DFT results

- Fe3SSe2 (P-6m2, no. 187): PBE magnetization M 1.13 μB per atom
- MnSe2 (Pa-3): RPBE magnetization M 0.35 μB per atom [experiment: MnSe2 (P-3m1): saturation moment per atom 1.3 μB (monolayer, film, approximate, MBE-grown on GaSe-seeded GaAs)]
- molysite (iron(III) chloride) (R-3, no. 148): HSE06 magnetization M 0.00 μB per atom
- VO2(B) (C2/m), +2% biaxial strain in the (100) plane: r2SCAN magnetization M 0.33 μB per atom
- LiCu2F5 (Cmcm): r2SCAN magnetization M 0.25 μB per atom
- MgMnF4 (P4/mmm, no. 123): r²SCAN+rVV10 magnetization M 0.83 μB per atom
- PbRu2SnO6 (P4/mmm, no. 123): PBEsol+U magnetization M 0.29 μB per atom
- Cs2RbFeO3 (P2_13, no. 198): PBE+U magnetization M 0.00 μB per atom